Calculated properties

crystal; symmetry; case; theory; remark; result
orthorhombic SrGe6N8; Imm2, no. 44; -; r2SCAN; -; volume 14 Å³ per atom
monoclinic Sc2TaS6(0 0 1) slab; C2/m, no. 12; -; r2SCAN+D4; -; work function 6.8 eV
Zn2AuAlS4; R-3m; -; r2SCAN; -; volume 20 Å³ per atom
rhombohedral KTlO2; R-3m, no. 166; -; HSE06; -; formation energy -1.0 eV per atom
tetragonal CoNi2Ir5; P-4m2, no. 115; -; r2SCAN; -; bulk modulus 301 GPa
Na3BO3; P21/c; F on O's site; the study of a defect in HSE06 (on r2SCAN's structures); -; "dopant donor level below the conduction-band bottom, by HSE06 0.73 eV; defect's acceptor level by HSE06, above the valence-band top 4.15 eV; defect's deepest level by HSE06, from the nearer band edge 0.73 eV"
hexagonal Na3Pt; P63/mmc, no. 194; compare: elements; RPBE; -; "volume in RPBE 26.06 Å³ per atom; formation energy in RPBE -0.078 eV per atom"
zinc orthosilicate phase II; -; ion: H, by: interstitial, directions: 1; r2SCAN (on a learned potential's structures, which DFT didn't relax again where its forces were small, with any size correction from that potential's own relaxations); -; migration barrier for interstitial H along the easiest path 0.62 eV
ZnP2; P41212; -; the study of doping limits (r2SCAN+rVV10, against HSE06's band edges); -; "p-type doping limit above the valence-band top -0.32 eV; n-type doping limit below the conduction-band bottom -0.37 eV; higher doping limit -0.32 eV"
monoclinic ordered IrSn2Ge0.5Si0.5; P21, no. 4; -; r2SCAN; -; "density 9.61 g/cm³; energy above competing phases 116 meV/atom; cohesive energy 4.66 eV/atom; states at Fermi level 0.32 per eV per atom"
triclinic Ni4Pt7(0 1 -3) slab; P-1, no. 2; -; r2SCAN; -; surface energy 1.7 J/m²
ZnScInSnO6; R3; -; r2SCAN; -; "density 6.20 g/cm³; energy above competing phases 51 meV/atom; cohesive energy 5.08 eV/atom"
rhombohedral ordered Mg0.5Cd0.5Te(10-14) slab; R3m, no. 160; -; r2SCAN+rVV10; -; surface energy 0.5 J/m²
Li4BeO3; P-1; -; r2SCAN; -; bulk modulus 88 GPa
tetragonal Co4Al2CAs(0 0 1) slab; P4mm, no. 99; -; PET-MAD, on structures that it relaxed and DFT didn't; on the Co2C side of (001), O next to Co, H to C; "barrier to splitting gaseous H2O by a learned potential, which relaxed the structures 1.27 eV; barrier to splitting adsorbed H2O by a learned potential, which relaxed the structures 1.34 eV; transition-state energy for splitting H2O by a learned potential, which relaxed the structures 1.27 eV; energy of H2O's fragments side by side by a learned potential, which relaxed the structures 1.05 eV"
rhombohedral perovskite potassium metaniobate; -; -; HSE06; -; calculated least direct gap 4.50 eV
BaV2TeO8; P21/c; -; r2SCAN; -; magnetic moment 0.0 μB per atom
triclinic LaV15F48; P-1, no. 2; -; r2SCAN+U; -; "shear modulus 32 GPa; Young's modulus 69 GPa"
MnP-type iridium monosilicide(1 1 1) slab; Pnma, no. 62; -; r2SCAN; -; surface energy 2.1 J/m²
Sc4Pb3; I-43d; -; r2SCAN; -; bulk modulus 70 GPa
monoclinic NiPd3Si4(1 0 1) slab; Pm, no. 6; ISPIN = 1; r2SCAN; -; surface energy 1.5 J/m²
monoclinic Zn3SbTe2; Cc, no. 9; -; r2SCAN+rVV10; -; magnetic moment 0.0 μB per atom
tetragonal CdMn2FeTe4; I-42m, no. 121; -; HSE06; -; calculated band gap 2.4 eV
monoclinic BaGeSi5N8; Cc, no. 9; -; HSE06; -; "calculated least direct gap 4.71 eV; calculated band gap with spin-orbit coupling 4.65 eV; density 4.18 g/cm³; energy above competing phases 17 meV/atom"